| Formula | Space group | Functional | Remark | Formation energy [eV per atom] |
|---|---|---|---|---|
| NiAgSn6 | R-3 | PET-OMat-S (machine-learned potential) | - | -0.01 |
| Cr3Ni | Pm-3n | AM05 | doubtful: it includes the strain energy of another functional's geometry | 0.05 |
| Zr4FeNi | I422 | r²SCAN | - | -0.12 |
| MnCo3Al2 | P-3m1 | r²SCAN | doubtful: it includes the strain energy of another functional's geometry | -0.42 |